compound, symmetry, theory, minimum optical phonon frequency ω_min at the Γ point (imaginary modes negative) [1/cm]
PbHgSeTe, Pmm2, PET-OMAD-S (machine-learned potential), 14.46
NaMoSe3, Pm-3m, PET-MAD-S 1.6 (machine-learned potential), -140.2